DFT results

Formula  Space group  Case  Method  Theoretical band-gap energy [eV]
trigonal diindium selenide  P-3m1  -1.5% isotropic strain within the (11-20) plane  DFT (LDA)  0.00